Computed values

amorphous In-Ga oxide (In:Ga = 1:1), metal atom (of those within 4 Å) whose 1s level changes most at interstitial H (charge +1); HSE06 on r2SCAN geometries (remark: such values missed their lab check; a learned potential made the glass; some sites include a lasting rearrangement of the glass); ⁷¹Ga nuclear quadrupole coupling constant C_Q (mean absolute value, 6 sites with Ga in that position): 17.5 MHz; minimum absolute ⁷¹Ga quadrupolar coupling constant C_Q among 6 sites where that atom is Ga: 7.3 MHz; greatest absolute value of e²qQ/h (C_Q) for ⁷¹Ga among 6 such sites occupied by gallium: 30.9 MHz; 1σ spread of the ⁷¹Ga NQCC (C_Q, absolute value) across 6 Ga-occupied sites: 9.2 MHz
reaction Ni(dmap)2* → Ni(CH3N(CH3)CHCH(CH3)O)(dmap)* + H* on Ni/Si-terminated NiSi(111) precovered with 2.6 Si per nm², 1.54 nm² cell, dmap: 1-dimethylamino-2-propoxide; r2SCAN+rVV10//rev-vdW-DF2 (remark: the same calculation in rev-vdW-DF2 missed its lab check on clean surfaces' barriers); Ea from the adsorbed reactant: 2.28 eV; transition-state energy referenced to the vapour-phase reactant: 0.23 eV
C at the coincidence-site interface formed by Mo(110) and 3C-SiC(111) with Si termination, Γ = 1/0.84 atoms/nm², 6:5 interface supercell, twisted by 19.5°, SiC lattice strained 2.3% and 0.2%; PBEsol (remark: the same calculation in r2SCAN missed its lab check; an idealized interface, with no sites tried inside the SiC); ΔW_sep per solute atom (Rice-Wang), solute on the Mo fracture surface, negative for embrittlement: -0.24 eV
monoclinic (P21/c) HfO2, clamped to the polar phase's (001) plane at -1% biaxial strain, in its own lowest orientation; HSE06 on r2SCAN+rVV10 geometries (remark: not checked against measurements); highest occupied state relative to that of the polar Pca2_1 film (anion alignment): -0.05 eV; CBO with respect to the polar Pca21 film, aligned at the anions: -0.41 eV
rupture of the B–O bond of B(OH)F-OSi(OH)₃ (a molecular model of borosilicate glass) by the HF₂⁻ anion in water, associative attack at 1 molar etchant, with 3 more water molecules included explicitly; ωB97M-V/C-PCM//B3LYP-D4 (remark: this method missed its lab check; the change with temperature is unreliable); base-10 logarithm of the per-bond Eyring rate in s⁻¹ at 80 °C and an etchant concentration of 1 mol L⁻¹: 4.9
intermediate in the aqueous cleavage of the Si-H bond of Si(OSiH3)3-H (a cluster model of silicon's native oxide) by NH3, 3 further explicit waters, etchant at 1 mol/L, associative path; at this point: adduct; B3LYP-D4/C-PCM; internuclear distance of the scissile Si–H bond to the leaving group: 1.494 Å; interatomic distance between Si and N in the new bond: 1.999 Å; angle between the newly formed bond and the leaving-group bond: 87 degrees
Hf-doped InGaZnO₄ (R3m, 11.1% of In sites substituted, 1.4×10²¹ cm⁻³), periodically doped crystal, Ga and Zn segregated by layer, neutral dopants in a Cs configuration, cell held at the pristine r2SCAN size and shape, no spin-orbit interaction; TASK on r2SCAN geometries (remark: the same calculation in HSE06 missed its lab check; another form is close in energy, and other methods may prefer it); optical effective mass for E ∥ c (pure host, rigid bands, equal electron count): 0.557 mₑ; optical effective mass perpendicular to the c axis (undoped host, rigid bands, same electron concentration): 0.444 mₑ
bilayer of WSSe (Se-W-S from the bottom) on MoSSe (Se-Mo-S from the bottom) midway between AbA BcB and AbA CaC stacking, registry given bottom first, anions in caps, strained to a shared lattice constant a; HSE06-D3(BJ) on r2SCAN+rVV10 geometries (remark: not checked against measurements; sensitive to the layer spacing, which this method didn't relax); ΔE relative to AbA BcB stacking: 21.01 meV per unit cell
clean Ru(0001) vs. AlN(0001) with 75% of the surface Al atoms terminated by NH₂ and 25% by NH₃, initial uptake of bis(ethylcyclopentadienyl)ruthenium after the inhibitor (dimethylamino)trimethylsilane (100 Pa; a layer with a one-molecule gap in each cell wherever it stays), gas-phase precursor at a pressure of 10 Pa; transition-state theory on rev-vdW-DF2//r2SCAN+rVV10 (no better than guessing on published processes) (remark: this method missed its lab check on sticking probabilities; first steps on ideal surfaces, not a film's selectivity; this approach missed its lab check on selectivity; uptake on AlN may be too low; uptake on Ru(0001) may be too high); log10[uptake rate on Ru(0001) / uptake rate on AlN] at 150 °C: 37.0; log10[uptake rate on Ru(0001) / uptake rate on AlN] at 250 °C: 30.8; log10[uptake rate on Ru(0001) / uptake rate on AlN] at 350 °C: 26.5
the gas-phase reaction SbH2(OSiMe3) → SbH + SiMe3(OH); transition-state theory on ωB97M-V//PBE0-D3(BJ) (remark: not checked against measurements; the products need a change of spin); log10(k∞/s⁻¹) at 200 °C: -9.8; log10(k∞/s⁻¹) at 300 °C: -5.7; log10(k∞/s⁻¹) at 400 °C: -2.9
Ru(0001) (clean surface), bis(ethylcyclopentadienyl)ruthenium adsorbed on a full inhibitor layer of butanethiol (bound by BuSH → C4H9S* + ½ H2; 5.7 per nm²), less one molecule per cell,, cell footprint 1.57 nm², gas pressure set to 10 Pa; transition-state theory on optB88-vdW//r2SCAN+rVV10 (remark: not checked against measurements; with estimated vibrations); log10 of the equilibrium site occupancy (fraction of sites) by the intact molecule at 250 °C, neglecting reactions: -6.3
(001) CuCl₂ surface, reaction CuI* + Cl* → Cu vacancy + CuClI(g) at a top Cu atom (originally bonded to 4 Cl), surface area of 1.67 nm² per cell; RPBE//r2SCAN+rVV10 (remark: not checked against measurements; a lower magnetic state may exist; its electronic state is in doubt); desorption energy (E_des) of the etch product: 0.89 eV